DFT results

hybrid DFT (HSE06) predicts that W_Zn in zinc blende ZnSe has a shortest W–Se bond length, q = +2 of 2.43 Å, a displacement of W from the lattice site in charge state +2 of 0.05 Å, a shortest W–Se bond length, q = 0 of 2.51 Å and a displacement of W from the lattice site in charge state 0 of 0.05 Å.